SCAN run on orthorhombic calcium hydride (010) surface, d_slab = 3.5 Å finished: E_vac − E_VBM = 5.8 eV
rigid-ion Morse (force field) run on rhombohedral MgZnGe2O6 (R3) finished: GH = 89.64 GPa, polycrystalline Young's modulus (Hill) = 232.3 GPa, elastic stiffness constant C11 = 383.3 GPa, elastic stiffness constant C12 = 147.9 GPa, elastic stiffness constant C13 = 88.76 GPa, elastic stiffness constant C33 = 308.9 GPa
PBEsol run on trigonal Cd2MgS3 (P3m1), point defect Cl(S) (next to 1 Cd and 3 Mg), 1-in-12 replacement finished: substitution energy = 0.8 eV
PBEsol run on Ir2Pd3 (Immm), (001) surface, 20.3 Å film finished: electronic DOS in a window of about ±0.2 eV centered on the Fermi energy = 1.449 states/eV per atom